| Crystal | Space group | Case | Functional | Remark | Result |
|---|---|---|---|---|---|
| Er2C2Te | #15 | - | r2SCAN+rVV10 | 4f moments left out | total magnetic moment per atom 0.00 μB/atom |
| (1 1 1)-oriented Ti3Zn3N surface | #227 | - | r²SCAN | - | r2SCAN-calculated chlorine adsorption energy ΔE_Cl -2.755 eV |
| K2Zn3SnP4 | #8 | - | HSE | - | computed bandgap energy 0.91 eV |
| La2IrZn3 | #8 | - | r²SCAN | - | modulus of rigidity 17 GPa; Young's modulus E 46 GPa |
| (0 1 0)-oriented Y5Ge6 surface | #65 | - | the study of adsorption in BEEF-vdW (on RPBE's structures) | - | standard deviation of the oxygen adsorption energy over the BEEF-vdW ensemble 0.39 eV |
| xenon fluoride nitrate (XeNO3F) | #14 | - | r2SCAN+rVV10 | - | volume 15.8 Å3/atom |
| Ba3Sn2P4 | #14 | - | r²SCAN | - | total magnetic moment per atom 0.00 μB/atom |
| coesite (SiO2) | C2/c | interstitial Mg | r2SCAN, against HSE06's band edges | - | donor level below the CBM 2.03 eV; acceptor level position above E_v 6.21 eV; ionisation energy of the defect's deepest level with respect to the closer band edge 2.03 eV |